Computed values

* ZrIrSi (Pnma), (100) surface, 13.0 Å film: vdW-DF2 (remark: doubtful: it includes the strain energy of another functional's geometry) surface formation energy 2.28 J/m^2
* rocksalt germanium selenide: r²SCAN+rVV10 a-axis lattice constant 5.578 Å, calculated density 5.801 g/cm^3, ⟨dNN⟩ 2.789 Å, mean interatomic distance between selenium and its 6 nearest neighbouring atoms 2.789 Å; vs measured: a = 5.73 Å (high-temperature cubic B1); GeSe (orthorhombic, Pnma): density = 5.6 g/cm³ (298 K)
* BeZnS₂(112̄0) surface (Cm), 7.2 Å film: CHGNet 0.3.0+D3(BJ) (machine-learned potential) surface formation energy 0.57 J/m^2
* BaPd₂Ag₄ (I4/mmm): SevenNet-l3i5 (machine-learned potential) elastic tensor component C44 21.64 GPa, ν (Hill average) 0.368
* CaRu2O6 (P-31m), (11-20) surface, 7.8 Å film: r²SCAN+D3(BJ) workfunction 5.13 eV
* ordered PbS₀.₅Se₀.₅(110) surface (I4₁/amd), 6.4 Å film: optB88-vdW workfunction 4.44 eV
* BaAg2GeSSe3 (P1), neutral Se vacancy (site 1 of 3), 32-atom cell: DFT (r2SCAN) average outward displacement of the defect's nearest neighbors -0.250 Å, maximum host-atom displacement 0.543 Å
* NbWMo₂(110) surface (F4̄3m), 6.7 Å film: r²SCAN+SOC workfunction 4.69 eV